compound, symmetry, case, functional, remark, volume [Å³ per atom]
CaFeGe2Ir, "F222, orthorhombic", atomic ordering with I-4m2 symmetry, DFT (PBEsol), doubtful: it relaxed to a cell whose proportions differ from the given one's by over 8%, 16.9